According to r2SCAN on HSE06 geometries, a missing boron atom in h-boron nitride (at the measured lattice, charge 0, spin 1/2, about C2v symmetry, nucleus: B with 3 N at 1.41 to 1.45 Å, 1.41 Å from the atom with the most spin, mean of 2 alike) (remark: may be spin-contaminated) has a ¹¹B quadrupolar coupling constant CQ of 3.49 MHz and a N↑ − N↓ in the atom's Voronoi cell of 0.001 electrons.

According to r2SCAN, an In atom (bonded to 5 O at 2.11 to 2.21 Å) in amorphous In-Zn-O with In:Zn = 5:1 (defect-free, melt-quenched sample 7) (remark: such values missed their lab check, which had only other elements; a learned potential made the glass) has a ¹¹⁵In quadrupolar coupling constant C_Q of -129 MHz and an electric field gradient asymmetry parameter of 0.77.

At the TASK on r2SCAN geometries level, bulk ZnO (P63mc) in which hafnium occupies 6.25% of the zinc positions (impurity density 2.6×10²¹ cm⁻³) (periodic doping, neutral charge state, lattice vectors held at pristine r2SCAN values, 3m symmetry at the dopant, SOC off) (remark: not checked against measurements; another form is close in energy, and other methods may prefer it) shows a Fermi level relative to the conduction band minimum of the undoped host at the same electron concentration with a jellium background of 2.439 eV.

At the r2SCAN level, the zirconium-hydrogen pair (Zr_Hf–Hᵢ) in hafnium oxide (Pca2₁) (charge -1, C1 symmetry, local vibrational mode: the highest of 3) shows a H→D isotope shift of the defect's harmonic vibrational frequency of -448.4 cm-1 and a harmonic isotopic frequency ratio ω_H/ωD (D substituted for the H atom of the defect) of 1.400.

At the LC-ωPBE-D3(BJ)/SMD//B3LYP-D4 with no outer waters and a literature proton hydration energy level, the acid dissociation [Mn(C₆H₅O₂)(H₂O)₄]⁺ ⇌ [Mn(C₆H₄O₂)(H₂O)₄] + H⁺ in water (ligand, in any protonation state: catecholate) (remark: the same calculation in ωB97M-V/SMD missed its lab check; the method's mean absolute error on like measurements is 4.1 log units) shows a dissociation constant (pKa, 25 °C) of 10.5.

According to r2SCAN+rVV10, initially bare hexagonal La2O3(0001), after adsorbing 11.6 HBr per nm² (1.20 nm² cell) (remark: a rebuilt layer, which a real surface needn't reach) has a ⟨q_Bader⟩ before modification, surface O sites taking up 1 added H of -1.43 e, an avg. Bader partial charge, surface O carrying 1 added H, after modification of -1.35 e, a starting mean length of the surviving O–La back bonds at surface O to which 1 added H will be bonded of 2.708 Å and an average backbond length to La after the modification for surface O bound to 1 of the added H (intact backbonds only) of 2.502 Å.

At the HSE06 on r2SCAN+rVV10 geometries level, an AbbA BaaB In₂SeTe homobilayer of GaSe-type layers, sequence Se-In-In-Te / Te-In-In-Se from the bottom up (stacking written from the bottom layer up, anion sites capitalized) (remark: not checked against measurements) shows a calculated electronic band gap of 1.58 eV.

At the RPBE on rescaled r2SCAN geometries level, the V_Si–O complex in nickel disilicide (Fm3̄m) (remark: not checked against measurements) shows a log10 of the vacancy-to-host-atom ratio at which half of the oxygen is trapped at 100 °C of -6.6, a log10 of the vacancy-to-host-atom ratio at which half of the oxygen is trapped at 400 °C of -3.9 and a log10 of the vacancy-to-host-atom ratio at which half of the oxygen is trapped at 800 °C of -2.7.

At the ωB97M-V//r2SCAN+rVV10 level, the ligand transfer F* + TiCl4 → Cl* + TiFCl3, which hands Cl to a top Ga atom (originally bonded to 3 F and 2 O) on fluorinated β-Ga₂O₃(010) with 11.6 F/nm² (1.37 nm^2 surface supercell) (remark: r2SCAN+rVV10 missed its lab check on barriers; a higher saddle may lie on the way; a lower path may exist; a more strongly bound state lies off this path; the saddle may be that of another motion; the surface is metastable, as it has a lower form) shows an overall energy barrier, desorption included (largest energy rise from any state to any later state) of 1.27 eV.

According to ωB97M-V/SMD//B3LYP-D4, the second transition state in the aqueous oxidation of the Ge-Si bond of Ge(SiH3)2(OH)-SiH3 (a cluster model of SiGe) by H2O2 with HF (3 further explicit waters, etchant at 1 mol/L, its parts already together, multistep oxidation; at this point: Ge-Si breaks) has a Wiberg bond order between the central Ge and the leaving Si of 0.61, an IAO partial charge of the central Ge of 0.11 e and a leaving-silicon IAO charge of 0.81 e.

At the RPBE//r2SCAN+rVV10 level, monolayer H-terminated Ge(111) (one H per top Ge atom) after adsorbing 3.2 HCl molecules per nm² (1.25 nm^2 surface supercell) (remark: a rebuilt layer, which a real surface needn't reach; r2SCAN+rVV10 missed its lab check on level shifts) shows a shift of the vacuum level from the unmodified surface, relative to the potential deep in the slab of 0.51 eV.

According to harmonic transition-state theory on rev-vdW-DF2, Al(C₂H₅)₃I(a) → Al(C₂H₅)₂I(a) + C₂H₅(a), Al₃Sc(111), Al/Sc termination (remark: this method missed its lab check on barriers; an adsorbate has partly split; the barrier may be far too high, as the top wasn't joined to the reactant; no saddle, as the path falls straight to the products) has a log10 of the reverse rate coefficient in s⁻¹ per surface site at 300 °C, for unit coverages of the reacting species of 2.0.

According to HSE06 ΔSCF on r2SCAN+rVV10 geometries, an F atom (in C5HF6O2, which has no bond to the surface; bonded to C; one of 6 alike) of reacted hexafluoroacetylacetone (enol) (split into C5HF6O2 (with no bond to the surface) and H (on N)) on AlN(0001) with three NH₂ and one NH₃ per four outermost Al atoms, one on each (surface coverage 1.00 nm⁻²) (remark: not checked against measurements; the slab has an unscreened polarization field; other products may be lower) has a F 1s chemical shift relative to F bonded to C in gas-phase Hhfac, mean over 6 alike atoms of -2.65 eV.

At the rev-vdW-DF2 level, Co(Me-amd)2 adsorbed on Co/Si-terminated CoSi(100) precovered with 5.1 CH3 per nm² (1.56 nm² cell, Me-amd: N,N'-dimethylacetamidinate) shows a maximum C-C bond length within the adsorbate of 1.51 Å.

At the r2SCAN level, Re at the Σ5 (001) twist grain boundary in fcc Rh (one solute atom per 0.72 nm²) (remark: this method missed its lab check) shows a min E_seg vs. substitutional solute in bulk Rh (E_seg < 0: segregation favored) of -0.15 eV.

According to RPBE on r2SCAN geometries, a chromium-on-iridium substitution in iridium oxide (P4₂/mnm) (element-rich limits at μi = μi(pure element) or where a vacancy formation energy reaches zero, other compounds neglected) (remark: not checked against measurements) has a heat of solution of bulk chromium at the Ir-rich limit of -3.44 eV and a heat of solution of bulk chromium at the O-rich limit of -5.27 eV.

At the r2SCAN+rVV10 on rev-vdW-DF2 geometries level, an ordered monolayer of the sulfonic acid C6H6O3S (R-SO3H → RSO3* + H*, R = phenyl, H* on a surface anion) on bare tetragonal SrTiO3(001), TiO2-ended (remark: not checked against measurements; a small difference, which magnifies errors) shows an incremental reaction energy per added molecule (2.20 → 3.30 nm⁻², negative if exothermic) of -3.1 eV and an incremental reaction energy per added molecule (3.30 → 4.95 nm⁻², negative if exothermic) of -1.0 eV.

According to detailed balance with unit sticking on rev-vdW-DF2, Al(C2H5)2Cp adsorbed on Al/Cu-terminated η2-CuAl(001) (axes b < c < a) (remark: this method missed its lab check on binding energies; an adsorbate's ring lies on the surface, and has nearly left its metal) has a log₁₀ of the desorption rate coefficient in s⁻¹ at 200 °C of 3.0, a log₁₀ of the desorption rate coefficient in s⁻¹ at 300 °C of 6.0 and a log₁₀ of the desorption rate coefficient in s⁻¹ at 400 °C of 8.1.

At the r2SCAN+rVV10 level, antipolar orthorhombic (Pbca) ZrO₂ co-doped with 12.5 cat.% La and 6.25 cat.% Mo (zero external stress, random alloy modelled by one Zr₂₆La₄Mo₂O₆₄ SQS) shows a volume per cation site of 35.08 Å^3.

According to HSE06, the oxygen-titanium pair (O_C–Ti_Si) in 4H-silicon carbide (4H polytype, charge -1, spin 1/2, on the hexagonal site of C and the quasi-cubic site of Si, about Cs symmetry, nucleus: Si with 4 C at 1.84 to 1.89 Å, 3.32 Å from the atom with the most spin, mean of 2 alike) (remark: the isotropic part lacks core polarization) has a smallest-magnitude principal value of the ²⁹Si hyperfine tensor of -15.6 MHz, a middle principal silicon-29 HFC value by magnitude of -16.2 MHz and a ²⁹Si A-tensor eigenvalue of greatest magnitude of -19.9 MHz.

According to r2SCAN+rVV10 on r2SCAN geometries, interstitial Ge in amorphous Si₄O₅N₂ (most stable site in each amorphous cell, cell-averaged) (remark: not checked against measurements; a learned potential made the glass; charge or spin leaves the guest in some cells) has a trap level Et − Ev (2+/+) of 1.52 eV and a trap level Et − Ev (+/0) of 1.71 eV.

According to rev-vdW-DF2, CN on CHC-precovered Ir(211) (3.7 CHC/nm²) (cell cross-section 1.09 nm^2) (remark: this method missed its lab check on clean surfaces; the search may have missed a lower arrangement of the layer) has a ΔE_form with CH₄, NH₃ and H₂ gases as the energy reference of 2.07 eV and an adsorption energy difference from the bare surface (positive if weaker) of 0.50 eV.

At the r2SCAN level, a free-standing 0.75 nm thick (101) film of CuAl2 (I4/mcm) (12 atomic layers, both faces Al-terminated and cut 0.34 Å above the next Cu layer, with 4.3 F atoms/nm² adsorbed in an ordered layer on the top face) shows a F height above the topmost atom of the film of 1.36 Å and a smallest F adatom–Al nearest-neighbour separation of 1.70 Å.

At the HSE06 level, platinum in an interstitial position in ferroelectric lithium niobate (atoms exchanged with reservoirs of the pure elements) (remark: a lower state may be missing; a hybrid suits this metal reservoir poorly; not checked against measurements) shows a formation energy at the VBM for charge state -2 of 13.54 eV.